First-principles data

Calculations on H interstitial in amorphous In-Ga-Zn-O (In:Ga:Zn = 2:1:3) (162-atom model no. 6) with HISS + transition-state theory with r²SCAN prefactors (remark: a learned potential made the glass; the activation energy is too high, to judge by measurements) yield a log10 of the diffusivity's Arrhenius prefactor in cm²/s (charge +1, 100 to 400 °C) of -1.2.
With HISS + transition-state theory with r²SCAN prefactors, we obtain for O-vacancy defect in an a-Ga-Zn-O film composition of Ga:Zn = 2:1 (atomic) (168-atom model no. 7) (remark: a learned potential made the glass; not checked against measurements; corrected for the glass's own relaxation) a log10 of the diffusivity's Arrhenius prefactor in cm²/s (charge +2, 100 to 400 °C) of -1.6.
Calculations on oxygen vacancy in amorphous In–Ga–Zn–O (In:Ga:Zn = 1:4:1) (174-atom model no. 6) with HISS + transition-state theory with r²SCAN prefactors (remark: a learned potential made the glass; not checked against measurements; corrected for the glass's own relaxation) yield a log10 of the diffusivity's Arrhenius prefactor in cm²/s (charge +2, 100 to 400 °C) of -2.0.
Calculations on H interstitial in amorphous In-Ga-Zn-O (In:Ga:Zn = 2:1:1) (171-atom model no. 1) with HISS + transition-state theory with r²SCAN prefactors (remark: a learned potential made the glass; the activation energy is too high, to judge by measurements) yield a log10 of the diffusivity's Arrhenius prefactor in cm²/s (charge +1, 100 to 400 °C) of -1.4.